First-principles data

α-cristobalite SiO2(101) with a single-silanol density of 4.9 nm⁻², band of the C-O stretch of O bonded to C and Hf (mixed with the rock of CH3 bonded to C; the lower in wavenumber of 2 such; 2 modes per cell) at the reacting site after the step O-H* + Hf(OiPr)4 → O-Hf(OiPr)3* + iPrOH, slab model with a cell area of 1.6 nm² by r2SCAN+rVV10 (remark: not checked against measurements; the product may have lower forms) -> integrated IR absorption intensity per cell, polarised along the surface normal 170 km/mol
(0001) surface of β-Si3N4 bearing 6.0 NH2 and 6.0 NH per square nanometer, band of the rock of NH2 bonded to Hf (one mode per cell) at the reacting site before the step N-H* + N-Hf(NH2)3* → (N)2Hf(NH2)2* + NH3 (earlier: HfCl4 binds at N-H and loses Cl as HCl, then NH3 replaces the grafted group's Cl with NH2, releasing HCl (three times)), slab model with a cell area of 1.5 nm² by r2SCAN+rVV10 (remark: not checked against measurements; less sure, as it couples to atoms that were held) -> integrated IR absorption intensity per cell, polarised along the surface normal 11 km/mol
amorphous InGaZnO4 with 6.9 OH per nm², band of the bend of OH bonded to Ga and In (the lower in wavenumber of 2 such; one mode per cell) at the reacting site before the step O-GaMe2* + H2O → O-GaMe(OH)* + CH4 (earlier: GaMe3 binds at O-H and loses Me as CH4), 1.2 nm² cell by rev-vdW-DF2 (remark: not checked against measurements; one small patch, and a learned potential made the glass) -> integrated IR absorption intensity per cell, polarised along the surface normal 0.8 km/mol